Simulation summary

PBEsol run on Al3InGe4O14 [R-3m] finished: me* = 0.25 m_0